Crystal	Case	Functional	Remark	Band position with Morse anharmonic correction [1/cm]
α-cristobalite SiO2(101) with 4.9 single silanols per nm²	band of the O-H stretch of weakly hydrogen-bonded OH bonded to Si (one mode per cell) at the reacting site before the step O-HfBr3* + H2S → O-HfBr2(SH)* + HBr (earlier: HfBr4 binds at O-H and loses Br as HBr), 1.6 nm² cell	r2SCAN+rVV10	such values missed their lab check in r2SCAN+rVV10; rough for a hydrogen-bonded group	3408